PET-OMat-S (machine-learned potential) run on SrCo6As2 (space group P4/mmm) finished: bulk modulus B_0 = 89 GPa
PET-OMat-S (machine-learned potential) run on ZrCu4Zn (space group F-43m) finished: bulk modulus B_0 = 126 GPa
PBEsol run on GaPbIO6 (space group P312) finished: bulk modulus B_0 = 103 GPa
MACE-MPA-0 (machine-learned potential) run on VCrAs2 (space group Pmc2_1) finished: bulk modulus B_0 = 92 GPa
r2SCAN+D3(BJ) run on argon (space group Fm-3m), at p = 4 GPa finished: bulk modulus B_0 = 25 GPa; vs experiment: Ar (solid, Fm-3m) at ambient pressure: bulk modulus = 2.7 GPa (temperature above 0 K)
r2SCAN run on YCuC (space group P4_2/mmc) finished: bulk modulus B_0 = 125 GPa
PET-MAD-S 1.6 (machine-learned potential) run on GaBSi4Sb2 (space group I-4) finished: bulk modulus B_0 = 80 GPa
PBEsol+D3 run on KSbI4 (space group C2/m) finished: bulk modulus B_0 = 20 GPa